AgPS (Pnma)
functional: an optimally tuned hybrid (PBE-based)
tuned amount of Fock exchange in the short range: 25.8 %
spread of the Wannier function used for tuning: 2.28 Å²

V<sub>3</sub>CAs (Cmcm)
functional: r²SCAN
net magnetic moment μ: 0.00 μB/atom

BiSbTe<sub>3</sub> (P2/m), point defect Ni<sub>i</sub>
functional: the study of a defect (r²SCAN+rVV10, against HSE06's band edges)
mid-gap defect formation energy in the most favourable chemical-potential limit: 1.20 eV
ΔE<sub>f</sub> of the interstitial (E<sub>F</sub> at mid-gap, μ of the pure element): 0.70 eV

Be<sub>7</sub>TlSn<sub>8</sub>As<sub>16</sub> (beryllium thallium tin arsenide) (I-4)
functional: r²SCAN
density: 5.41 g cm⁻³
signed distance to the hull of all other phases (positive above): 42 meV per atom
E<sub>coh</sub>: 3.33 eV/atom
DOS at the Fermi level: 0.20 per eV per atom

Bi2(SeO3)3 (P21/c)
functional: HSE06
theoretical E<sub>g</sub> (direct): 4.87 eV
theoretical E<sub>gap</sub> with SO coupling: 4.00 eV
density: 5.81 g cm⁻³
signed distance to the hull of all other phases (positive above): -46 meV per atom

Mn-Fe-Ga compound MnFe<sub>6</sub>Ga<sub>6</sub> (Immm), (010) face
functional: RPBE
hydrogen adsorption energy calculated with the RPBE functional: -0.71 eV
OH adsorption energy (RPBE): -0.36 eV
difference in adsorption energy (H minus OH) calculated with the RPBE functional: -0.35 eV

InTeS<sub>2</sub>(0001) slab (R-3m)
functional: r²SCAN
remark: on the Te side of (0001), next to Te
activation barrier E<sub>a</sub> for H<sub>2</sub>(ads) dissociation calculated with the r2SCAN functional: 1.10 eV
r²SCAN barrier height E<sub>b</sub> for dissociative chemisorption of gaseous H<sub>2</sub>: 0.921 eV
E<sub>FS</sub>(H<sub>2</sub> dissociation, adjacent fragments, r²SCAN): 0.40 eV
r2SCAN TS energy for H<sub>2</sub> dissociation relative to the gas-phase molecule and clean surface: 0.92 eV

Dy-Tl compound DyTl (Pm-3m), (110) face
functional: r²SCAN
surface energy per unit area: 0.85 J/m²

La<sub>5</sub>N<sub>4</sub>F (Immm)
functional: r²SCAN
net magnetic moment μ: 0.00 μB/atom

Y-Mg-Cu compound Y<sub>3</sub>Mg<sub>2</sub>Cu<sub>3</sub> (P6<sub>3</sub>/mcm)
functional: r²SCAN
formation energy from the elements: -0.19 eV/atom

Gd2Ti2O7 (Fd-3m), (110) surface
functional: r²SCAN
surface energy per unit area: 1.05 J/m²

Mn3Nb6O11 (P-3m1), neutral Nb vacancy
functional: r²SCAN
ΔM<sub>tot</sub> per vacancy: -1 Bohr magnetons

TaMo2B2 (Cmmm)
functional: r²SCAN
formation energy from the elements: -0.57 eV/atom

HfGe (hafnium germanide) (Pnma), (210) face
functional: RPBE
hydrogen adsorption energy calculated with the RPBE functional: 0.03 eV

HgCdO<sub>2</sub> (mercury cadmium oxide) (C2/m)
functional: r²SCAN+rVV10
net magnetic moment μ: 0.00 μB/atom

Sr<sub>4</sub>Sn<sub>3</sub>O<sub>10</sub> (strontium tin oxide) (I4/mmm)
functional: HSE06
theoretical electronic band gap: 3.61 eV

Y<sub>4</sub>Si<sub>3</sub> (yttrium silicide) (I-43d)
functional: r²SCAN
density: 4.30 g cm⁻³
signed distance to the hull of all other phases (positive above): 5 meV per atom
E<sub>coh</sub>: 5.19 eV/atom
DOS at the Fermi level: 0.07 per eV per atom

PdSeO<sub>3</sub> (C2/m), point defect Na<sub>i</sub>
functional: the study of a defect in HSE06 (in r²SCAN+rVV10's lattice)
HSE06 donor ionization energy: 0.54 eV
deepest defect level from the nearest band edge (HSE06): 0.54 eV

Ba-Cu compound BaCu (P6<sub>3</sub>/mmc)
functional: rev-vdW-DF2
formation energy from the elements: -0.10 eV/atom

InSbTe<sub>3</sub> (P2<sub>1</sub>/m)
functional: r²SCAN+rVV10
density: 6.39 g cm⁻³
signed distance to the hull of all other phases (positive above): 13 meV per atom
E<sub>coh</sub>: 2.85 eV/atom
DOS at the Fermi level: 0.04 per eV per atom

Fe2WO6 (Pbcn)
functional: r²SCAN+U
G: 85 GPa
modulus of elasticity: 224 GPa

Pd-Cu-Al compound Pd<sub>2</sub>Cu<sub>5</sub>Al (Pbam)
functional: r²SCAN
density: 9.18 g cm⁻³
signed distance to the hull of all other phases (positive above): 35 meV per atom
E<sub>coh</sub>: 4.19 eV/atom
DOS at the Fermi level: 0.24 per eV per atom

Nb<sub>3</sub>C<sub>2</sub> (niobium carbide) (R-3m), neutral point defect v<sub>C</sub>
functional: r²SCAN
ΔM<sub>tot</sub> per vacancy: 0.00 Bohr magnetons

KPt<sub>2</sub>S<sub>3</sub> (potassium platinum sulfide) (P-3m1)
functional: r²SCAN+rVV10
theoretical electronic band gap: 1.47 eV

CuSn2As3 (Cc), (001) surface
functional: RPBE
surface energy per unit area: 0.45 J/m²

Pr<sub>3</sub>Si<sub>2</sub>S<sub>8</sub>I (C2/c)
functional: r²SCAN+rVV10
density: 4.24 g cm⁻³
signed distance to the hull of all other phases (positive above): -36 meV per atom
measured: density = 4.326 g/cm³ (monoclinic, single crystal, calculated from X-ray cell)

layered perovskite Rb<sub>2</sub>MgF<sub>4</sub>, spin-unpolarized
functional: r²SCAN+U+rVV10
density: 4.06 g cm⁻³

Ba<sub>2</sub>Cu<sub>2</sub>Cd<sub>2</sub>S<sub>5</sub> (barium copper cadmium sulfide) (C2/m), (310) face
functional: r²SCAN
surface energy per unit area: 0.46 J/m²

MnP-type RhSb(001) slab, sites: 2
functional: RPA, on RPBE's structures
CO adsorption energy E<sub>ads</sub> calculated within the random-phase approximation (RPA): -0.96 eV

MgMnSi2O6 (C2/c)
functional: r²SCAN+U
G: 52 GPa
modulus of elasticity: 135 GPa

SrAl2Te4 (P4/nbm)
functional: r²SCAN+rVV10
net magnetic moment μ: 0.00 μB/atom

BaTe<sub>2</sub> (barium telluride) (I4/mcm), start: r²SCAN, carriers: electrons
functional: G₀W₀@r²SCAN, with spin-orbit coupling where it matters, at 300 K
m*<sub>DOS</sub> (electrons, G0W0): 1.82 m_0